First-principles data

LuVO3 in Pnma, (001) surface, 10.3 Å film by WC -> electron work function 3.26 eV
Sc2NiIn in P4/mmm, (110) surface, 4.5 Å film by r2SCAN meta-GGA -> electron work function 3.57 eV
hexagonal LiYbPb in P6̄m2, (112̄0)-oriented surface, film thickness 9.7 Å by HSE06 hybrid DFT -> electron work function 3.58 eV
tetragonal MgPtIn₄ in I4/mcm, (100)-oriented surface, film thickness 3.4 Å by vdW-DF2 (remark: doubtful: the k-mesh, or the interpolation on it, may be too coarse) -> electron work function 4.24 eV
trigonal YGa₃Al₂ in P3̄m1, (101̄0)-oriented surface, film thickness 3.9 Å by r2SCAN meta-GGA -> electron work function 4.37 eV
cubic HfCu₂In in Fm3̄m, (110)-oriented surface, film thickness 6.7 Å by WC -> electron work function 4.39 eV
monoclinic Ni₃Si₄ in C2/m, (001)-oriented surface, film thickness 4.5 Å by HISS -> electron work function 4.53 eV
MnCu4In in P63mc, (10-10) surface, 8.4 Å film by DFT (PBEsol) -> electron work function 4.50 eV